{"formula": "SnGe3", "sg": "R3m", "case": "-2% uniaxial strain along [0001]", "xc": "GGA-PBEsol", "average Poisson strain [%]": 0.418}
{"formula": "Pb2BiVO6", "sg": "Pmm2", "xc": "GGA-PBEsol", "heat of formation [eV atom⁻¹]": -1.59}
{"formula": "Cd2SSe", "case": "freestanding sheet", "xc": "HSE", "calculated direct band gap [eV]": 2.761}
{"formula": "Mn2NCl", "sg": "Pm", "xc": "r2SCAN+rVV10", "net magnetization [Bohr magnetons per atom]": 0.00}
{"formula": "Ge2SeTe", "sg": "Pmn21", "case": "under +1.12% shear between [001] and [010]", "xc": "rev-vdW-DF2", "remark": "doubtful: the cells may differ in a second way, such as a distortion that only some of them made, so their differences needn't come from the stated change", "strain energy [meV/atom]": 0.277, "stress in shear [GPa]": -0.003}
{"formula": "LiFeNbO4", "sg": "Imma", "case": "spins ferromagnetic", "xc": "DFT-LDA", "net magnetization [Bohr magnetons per atom]": 0.57}
{"formula": "MgVAsO6", "sg": "Cm", "xc": "GGA-PBEsol", "electron effective mass [m₀]": 2.89}
{"formula": "SiO2", "sg": "Fd-3m", "case": "+2.4% uniaxial strain along [001]", "observed": "SiO2 (amorphous): electron mass = 0.5 m_e (film, tunnelling effective mass, thermally grown thin oxide, Fowler-Nordheim tunnelling)", "xc": "GGA-PBE", "electron effective mass [m₀]": 1.51}